DFT results

Crystal, Space group, System, Theory, Specific surface energy [J m⁻²]
Hf4BN3, Pm-3m, "(110) surface, ending in half a plane of Hf2N2 over Hf2BN", r2SCAN, 2.48
Mg3ZnO4(102) slab, Pmmm, "outermost layer Mg3ZnO4, subsurface Mg3ZnO4", r2SCAN, 1.02